Calculated properties

## La2Pd2ZnHgGa4 (C222)
DFT-r2SCAN results
remark: doubtful: the cell and its end members may not have kept one structure
formation energy referenced to the I4̄m2 phases of LaPdZnGa₂ and LaPdHgGa₂: -4.702 meV per atom